Relaxed structures from a DFT study of these cases:
- MoF6 adsorbed on hydroxylated hexagonal La2O3(0001), with 10.0 OH per nm²
- the reaction MoF6 → MoF5* + F* on hydroxylated hexagonal La2O3(0001), with 10.0 OH per nm²
- the reaction O-H* + MoF6 → O-MoF5* + HF (with that O pulled off the surface in the product's settled form) on hydroxylated hexagonal La2O3(0001), with 10.0 OH per nm²

They can include metastable forms and reference structures, such as a clean host or a free molecule. Learned potentials proposed many of the starting structures, and made any amorphous part.

A slab (F5H11La36MoO60), relaxed in r2SCAN+rVV10 with the first 45 atoms held:
113
Lattice="11.7859 0 0 -5.893 10.2069 0 0 0 30" pbc="T T F"
O 1.963 1.134 6
O 5.891 1.134 6
O 9.82 1.134 6
O -0.001 4.536 6
O 3.927 4.536 6
O 7.856 4.536 6
O -1.966 7.938 6
O 1.963 7.938 6
O 5.891 7.938 6
La -0.001 2.267 6.603
La 3.928 2.267 6.603
La 7.856 2.267 6.603
La -1.965 5.67 6.603
La 1.963 5.67 6.603
La 5.892 5.67 6.603
La -3.93 9.072 6.603
La -0.001 9.072 6.603
La 3.928 9.072 6.603
O 3.926 0 8.106
O 7.855 0 8.106
O 11.784 0 8.106
O 1.962 3.402 8.106
O 5.891 3.402 8.106
O 9.82 3.402 8.106
O -0.002 6.805 8.106
O 3.926 6.805 8.106
O 7.855 6.805 8.106
La 1.96 1.131 9.585
La 5.888 1.131 9.585
La 9.817 1.131 9.585
La -0.005 4.533 9.585
La 3.924 4.533 9.585
La 7.853 4.533 9.585
La -1.969 7.936 9.585
La 1.96 7.936 9.585
La 5.888 7.936 9.585
O -0.004 2.265 10.241
O 3.924 2.265 10.241
O 7.853 2.265 10.241
O -1.968 5.668 10.241
O 1.96 5.668 10.241
O 5.889 5.668 10.241
O -3.933 9.07 10.241
O -0.004 9.07 10.241
O 3.924 9.07 10.241
O 5.891 7.91 11.934
O 5.888 1.052 12.019
O 1.905 1.176 12.022
O 9.872 1.174 12.021
O 3.978 4.566 12.085
O 7.807 4.574 12.093
O -1.92 7.9 12.131
O 1.904 7.902 12.144
O -0.009 4.558 12.331
La 3.907 2.231 12.684
La 7.871 2.233 12.679
La 5.887 5.77 12.723
La -4.002 9.105 12.723
La -0.012 9.081 12.681
La 3.998 9.104 12.708
La -0.004 2.201 12.819
La 2.048 5.643 12.756
La -2.057 5.652 12.774
O 5.877 9.86 14.079
O 5.899 2.795 14.169
O 2.468 3.269 14.33
O 9.33 3.27 14.312
O -4.013 7.203 14.275
O 4.01 7.189 14.259
O 3.626 0.201 14.41
O 8.133 0.184 14.397
H 5.881 3.645 14.675
O -0.028 8.637 15.085
O 5.879 5.213 15.203
O -1.667 5.904 15.223
O 1.638 5.903 15.155
O 0.01 2.247 15.354
La 5.88 7.795 15.735
La 2.165 8.106 15.748
La 5.892 0.8 15.767
La 9.68 1.391 15.835
La 3.68 4.729 15.835
La 8.079 4.708 15.835
La -2.189 8.096 15.846
La 2.13 1.395 15.863
La -0.005 4.483 15.972
O 4.322 2.519 16.647
O 7.457 2.48 16.652
O -4.333 9.422 16.735
O 4.323 9.432 16.726
O 3.912 6.7 17.201
O 7.72 6.652 17.201
O -1.894 3.537 17.298
O 1.856 3.605 17.337
O 1.635 9.949 17.346
O -1.626 10.059 17.348
H 4.233 2.261 17.571
H 7.615 2.295 17.583
H -4.062 9.284 17.649
H 3.901 9.32 17.585
F 0.993 6.999 17.811
H -3.772 6.771 18.109
H -1.792 3.686 18.241
H 3.846 6.802 18.154
F -1.489 7.198 18.172
H -1.34 9.734 18.208
H 1.241 9.771 18.206
H 1.853 3.674 18.296
F -0.216 5.064 18.973
Mo 0.036 6.867 19.469
F 0.028 8.738 19.588
O 1.421 6.629 20.375
F -1.253 6.701 20.774

A slab (F5H11La36MoO60), relaxed in r2SCAN+rVV10 with the first 45 atoms held:
113
Lattice="11.7859 0 0 -5.893 10.2069 0 0 0 30" pbc="T T F"
O 1.963 1.134 6
O 5.892 1.134 6
O 9.82 1.134 6
O -0.001 4.536 6
O 3.927 4.536 6
O 7.856 4.536 6
O -1.966 7.938 6
O 1.963 7.938 6
O 5.892 7.938 6
La -0.001 2.267 6.603
La 3.928 2.267 6.603
La 7.856 2.267 6.603
La -1.965 5.67 6.603
La 1.963 5.67 6.603
La 5.892 5.67 6.603
La -3.93 9.072 6.603
La -0.001 9.072 6.603
La 3.928 9.072 6.603
O 3.926 0 8.106
O 7.855 0 8.106
O 11.784 0 8.106
O 1.962 3.402 8.106
O 5.891 3.402 8.106
O 9.82 3.402 8.106
O -0.002 6.805 8.106
O 3.926 6.805 8.106
O 7.855 6.805 8.106
La 1.96 1.131 9.585
La 5.888 1.131 9.585
La 9.817 1.131 9.585
La -0.005 4.533 9.585
La 3.924 4.533 9.585
La 7.853 4.533 9.585
La -1.969 7.936 9.585
La 1.96 7.936 9.585
La 5.888 7.936 9.585
O -0.004 2.265 10.241
O 3.924 2.265 10.241
O 7.853 2.265 10.241
O -1.968 5.668 10.241
O 1.96 5.668 10.241
O 5.889 5.668 10.241
O -3.933 9.07 10.241
O -0.004 9.07 10.241
O 3.924 9.07 10.241
O 5.888 7.916 11.944
O 5.891 1.053 12.015
O 1.902 1.177 12.028
O 9.875 1.175 12.026
O 3.976 4.577 12.093
O 7.798 4.568 12.092
O -1.925 7.897 12.138
O 1.912 7.891 12.134
O 0 4.557 12.297
La 3.912 2.229 12.679
La 7.868 2.226 12.677
La 5.89 5.775 12.725
La -4.005 9.109 12.725
La -0.005 9.077 12.666
La 3.989 9.105 12.727
La -0.004 2.212 12.821
La -2.051 5.638 12.754
La 2.044 5.642 12.768
O 5.873 9.893 14.107
O 5.894 2.789 14.18
O 9.297 3.238 14.318
O 2.493 3.26 14.319
O -4.025 7.214 14.284
O 4.006 7.209 14.292
O 3.638 0.188 14.4
O 8.156 0.165 14.42
H 5.892 3.64 14.68
O 0.003 8.641 15.029
O 5.898 5.217 15.22
O -1.671 5.861 15.154
O 1.656 5.888 15.215
O 0.011 2.309 15.372
La 5.89 0.78 15.768
La 2.11 1.39 15.836
La 9.708 1.381 15.818
La 3.7 4.7 15.833
La 8.088 4.685 15.831
La 5.889 7.794 15.753
La -2.147 8.066 15.787
La 2.144 8.083 15.82
La -0.008 4.537 16.085
O 7.489 2.438 16.653
O 4.338 2.475 16.658
O -4.334 9.422 16.727
O 4.288 9.412 16.752
O 3.952 6.659 17.211
O 7.913 6.668 17.208
O -1.901 3.574 17.349
O 1.914 3.559 17.334
O -1.649 9.945 17.346
O 1.541 9.898 17.399
F -0.27 7.031 17.461
H 7.61 2.23 17.585
H 4.191 2.273 17.588
H -3.927 9.306 17.592
H 3.931 9.301 17.64
H -3.728 6.729 18.157
H 3.807 6.776 18.153
H -1.27 9.736 18.205
H -1.909 3.639 18.307
H 1.881 3.634 18.291
H 1.151 9.68 18.251
F 0.083 5.018 18.947
F 1.759 7.087 19.022
F -1.893 6.706 19.49
Mo -0.033 6.82 19.507
F -0.202 8.683 19.604
O 0.225 6.495 21.121

A slab (F6H12La36MoO60), relaxed in r2SCAN+rVV10 with the first 45 atoms held:
115
Lattice="11.7859 0 0 -5.893 10.2069 0 0 0 30" pbc="T T F"
O 1.963 1.134 6
O 5.892 1.134 6
O 9.82 1.134 6
O -0.001 4.536 6
O 3.927 4.536 6
O 7.856 4.536 6
O -1.966 7.938 6
O 1.963 7.938 6
O 5.892 7.938 6
La -0.001 2.267 6.603
La 3.928 2.267 6.603
La 7.856 2.267 6.603
La -1.965 5.67 6.603
La 1.963 5.67 6.603
La 5.892 5.67 6.603
La -3.93 9.072 6.603
La -0.001 9.072 6.603
La 3.928 9.072 6.603
O 3.926 0 8.106
O 7.855 0 8.106
O 11.784 0 8.106
O 1.962 3.402 8.106
O 5.891 3.402 8.106
O 9.82 3.402 8.106
O -0.002 6.805 8.106
O 3.926 6.805 8.106
O 7.855 6.805 8.106
La 1.96 1.131 9.585
La 5.888 1.131 9.585
La 9.817 1.131 9.585
La -0.005 4.533 9.585
La 3.924 4.533 9.585
La 7.853 4.533 9.585
La -1.969 7.936 9.585
La 1.96 7.936 9.585
La 5.888 7.936 9.585
O -0.004 2.265 10.241
O 3.924 2.265 10.241
O 7.853 2.265 10.241
O -1.968 5.668 10.241
O 1.96 5.668 10.241
O 5.889 5.668 10.241
O -3.933 9.07 10.241
O -0.004 9.07 10.241
O 3.924 9.07 10.241
O 5.903 1.029 12.039
O 1.895 1.165 12.045
O 9.872 1.17 12.039
O 5.896 7.942 11.963
O 3.99 4.568 12.071
O 7.79 4.556 12.077
O -1.943 7.894 12.127
O -0.01 4.583 12.236
O 1.924 7.895 12.151
La 3.916 2.217 12.688
La 7.866 2.226 12.674
La 2.058 5.622 12.746
La 5.893 5.778 12.724
La -0.018 9.049 12.66
La -0.01 2.264 12.762
La -2.078 5.641 12.769
La -3.981 9.097 12.762
La 3.991 9.102 12.763
O 5.897 2.792 14.202
O -4.072 7.135 14.245
O 9.197 3.219 14.337
O 2.59 3.253 14.344
O 4.051 7.247 14.302
O 5.913 9.884 14.265
O 3.683 0.246 14.421
O 8.226 0.124 14.541
H 5.88 3.672 14.668
O 0.014 8.692 15.032
O -1.712 5.844 15.149
O 1.709 5.851 15.12
O -0.007 2.48 15.181
O 5.861 5.169 15.253
La 5.863 0.813 15.685
La 5.963 7.728 15.725
La 1.947 1.382 15.784
La 9.805 1.439 15.822
La 2.097 7.974 15.841
La 3.691 4.622 15.907
La 8.069 4.627 15.879
La -2.002 7.981 16.006
La -0.003 4.658 16.185
O 4.216 2.293 16.736
O 7.476 2.338 16.72
O -4.035 9.314 16.655
O 7.871 6.598 17.247
O 3.889 6.717 17.151
O 4.553 9.431 17.164
O -1.914 3.657 17.322
O 0.037 6.901 17.269
O 1.88 3.586 17.364
H 7.724 2.219 17.644
H -4.13 9.289 17.618
O -1.101 9.709 17.617
F -0.066 1.244 17.71
H 4.155 2.288 17.696
O 1.386 9.616 17.695
H 0.407 9.601 17.974
H 4.063 6.939 18.074
H 9.856 3.235 18.187
H 7.701 6.772 18.178
H 0.079 7.185 18.187
F 9.338 1.032 18.344
H 1.78 3.348 18.291
H -1.684 10.095 18.274
H 1.946 10.111 18.313
Mo 5.011 9.935 18.786
F 5.461 8.087 19.069
F -4.902 9.882 19.141
F 3.556 9.282 19.755
F 10.974 1.02 20.147
